crystal, space group, method, modulus of elasticity in shear [GPa], elastic modulus [GPa]
Ni3CrO4(SeO4)2, P-1, r2SCAN+rVV10, 55, 137
YGa2, P6/mmm, r2SCAN, 63, 151
RbSc4B6O2, R-3m, r2SCAN+rVV10, 130, 307
Rb2Ca8Si3As2, "R-3m, no. 166", r2SCAN, 19, 46